Computed values

[revTPSS] Ta2HfNbV2C4 in Pm: DOS near E_F (about ±0.2 eV) = 0.269 states/eV per atom
[LDA (VWN)] SrBi3 in Pm-3m (remark: doubtful): DOS near E_F (about ±0.2 eV) = 0.480 states/eV per atom, average band velocity magnitude at E_F = 9.169 10⁵ m/s
[GGA-PBE] Hf2CoPtSi4 in Pm: DOS near E_F (about ±0.2 eV) = 0.403 states/eV per atom
[GGA-PBE] Heusler MnNi2Ge in Fm-3m, +1.5% uniaxial strain along [001]: DOS near E_F (about ±0.2 eV) = 0.669 states/eV per atom, average band velocity magnitude at E_F = 3.984 10⁵ m/s, spin polarisation near the Fermi level = -25.68 %, max. atomic spin moment m_s = 3.267 Bohr magnetons
[DFT-LDA] Fe7W in Im-3m, under +0.75% shear between [110] and [001]: DOS near E_F (about ±0.2 eV) = 0.651 states/eV per atom, spin polarisation near the Fermi level = 3.84 %, max. atomic spin moment m_s = 2.305 Bohr magnetons, elastic strain energy = 0.291 meV/atom, shear stress τ = 1.181 GPa
[GGA-PBE] PtCo3CuAl3 in P4mm (remark: doubtful): DOS near E_F (about ±0.2 eV) = 0.519 states/eV per atom
[r²SCAN+rVV10] Co2OSeI2 in Pmm2: DOS near E_F (about ±0.2 eV) = 0.890 states/eV per atom, spin polarisation near the Fermi level = -12.30 %, max. atomic spin moment m_s = 1.712 Bohr magnetons
[optB88-vdW] MoAsI in P-6m2: DOS near E_F (about ±0.2 eV) = 1.002 states/eV per atom
[r²SCAN] NbMoN2 in P3m1: DOS near E_F (about ±0.2 eV) = 0.312 states/eV per atom
[rev-vdW-DF2] Hf3TiCN3 in P4mm, +2% biaxial strain in the (110) plane: DOS near E_F (about ±0.2 eV) = 0.307 states/eV per atom
[GGA-PBEsol] VNbCN in R3m: DOS near E_F (about ±0.2 eV) = 0.417 states/eV per atom, average band velocity magnitude at E_F = 4.670 10⁵ m/s, unscreened plasma energy averaged over polarisation directions = 5.199 eV, ω_p (basal plane) = 5.709 eV, Drude plasma energy ħω_p along the c axis = 3.988 eV, direction-averaged ρλ = 9.201 10⁻¹⁶ Ω m²
[GGA-PBEsol] alpha-Sr2CrO4 in I4/mmm: DOS near E_F (about ±0.2 eV) = 0.371 states/eV per atom, spin polarisation near the Fermi level = 89.77 %, max. atomic spin moment m_s = 1.474 Bohr magnetons
[SCAN] PtNiAl3 in P3m1: DOS near E_F (about ±0.2 eV) = 0.197 states/eV per atom
[r²SCAN+D3(BJ)] Zr5Al2C3 in R-3m, (11-20) biaxial strain, ε_∥ = +1.6%, ε_⊥ = 0: DOS near E_F (about ±0.2 eV) = 0.270 states/eV per atom
[PBE+D2] In2GaAlSe6 in R3 (remark: doubtful): DOS near E_F (about ±0.2 eV) = 0.019 states/eV per atom
[GGA-PBE] cubic Laves phase ScAl2, under an applied pressure of 10 GPa: DOS near E_F (about ±0.2 eV) = 0.588 states/eV per atom
[GGA-PBEsol] TiN in Fm-3m, on the lattice of HfN: DOS near E_F (about ±0.2 eV) = 0.540 states/eV per atom, average band velocity magnitude at E_F = 5.838 10⁵ m/s
[DFT-LDA] SnSiGe2 in P3m1, (0001) plane strained biaxially by -1%: DOS near E_F (about ±0.2 eV) = 0.074 states/eV per atom, elastic strain energy = 2.426 meV/atom, average in-plane normal stress (+ tensile, − compressive) = -1.628 GPa
[r²SCAN+D3(BJ)-ATM] CsCl-type thorium monoarsenide: DOS near E_F (about ±0.2 eV) = 0.773 states/eV per atom, average band velocity magnitude at E_F = 4.866 10⁵ m/s
[r²SCAN] PtNiGe2 in Pmn21: DOS near E_F (about ±0.2 eV) = 0.319 states/eV per atom
[GGA-PBEsol] Ta3Nb2C5 in R-3m, (0001) plane strained biaxially by +0.5%: DOS near E_F (about ±0.2 eV) = 0.342 states/eV per atom, elastic strain energy = 1.068 meV/atom, average in-plane normal stress (+ tensile, − compressive) = 3.145 GPa
[r²SCAN] TaWAs2 in Pmm2, (100) plane strained biaxially by -3.6%: DOS near E_F (about ±0.2 eV) = 0.367 states/eV per atom, average band velocity magnitude at E_F = 4.371 10⁵ m/s, elastic strain energy = 55.29 meV/atom, average in-plane normal stress (+ tensile, − compressive) = -14.63 GPa
[GGA-PBE] iridium: DOS near E_F (about ±0.2 eV) = 0.950 states/eV per atom, average band velocity magnitude at E_F = 7.653 10⁵ m/s, G_VRH = 221.2 GPa, Hill-averaged Young's modulus = 547.9 GPa, elastic stiffness constant C11 = 585.5 GPa, elastic stiffness constant C12 = 230.7 GPa [experiment: shear modulus 210 GPa (fcc), Young's modulus 515 GPa (fcc), C11 600 GPa (fcc, 298 K, adiabatic), C12 249 GPa (fcc)]
[DFT-LDA] MgCrPBr in Pmm2, under +1.5% shear between [010] and [001]: DOS near E_F (about ±0.2 eV) = 0.372 states/eV per atom, average band velocity magnitude at E_F = 3.061 10⁵ m/s, spin polarisation near the Fermi level = 99.73 %, max. atomic spin moment m_s = 3.592 Bohr magnetons, elastic strain energy = 0.228 meV/atom, shear stress τ = 0.206 GPa